Calculated properties

BeZnSeTe (P3m1, no. 156), +1.5% (0001) biaxial strain; GGA-PBE; cell parameter a 4.083 Å; c-axis length 6.575 Å; density 4.916 g/cm3; ⟨dNN⟩ 2.373 Å; minimum first-shell coordination distance d_min of Be 2.245 Å; distance from beryllium to the furthest atom in its first coordination sphere 2.495 Å
AsPN2Cl4 (Cm); PBE+D3(BJ); cell parameter a 6.661 Å; b 11.49 Å; c-axis length 4.975 Å; density 2.404 g/cm3; ⟨dNN⟩ 1.860 Å; β angle of the conventional unit cell 90.36 deg